DFT results

Calculations on carbon interstitial close to the amorphous HfO2/amorphous InGaZn4O7 interface (0.4 Å into the amorphous HfO2 from interface 2, bonded to 3 O at charge +4, bonded to 2 O + 1 Zn at charge +2) with TASK (remark: one site in one model; shallow levels aren't counted; its depth differs with its charge) yield a charge state stable throughout the band gap of amorphous InGaZn4O7 of 4 e.